DFT results

| formula | case | theory | remark | ⁷¹Ga quadrupolar coupling constant C_Q [MHz] |
|---|---|---|---|---|
| InGaZnO4 with an amorphous structure | Ga atom (bonded to 4 O; 3.76 Å from the defect) at an O vacancy holding one H (charge -1; as H on metal; the missing O was bonded to 1 In and 3 Zn; nearest metals Zn at 1.7 Å, Zn at 1.9 Å, Zn at 2.6 Å, In at 3.1 Å and Ga at 3.3 Å) | LAK on r²SCAN geometries | such values missed their lab check; a learned potential made the glass; metals trap two of the electrons, and in HSE06 such forms are almost never as stable as charge +1 | 15.8 |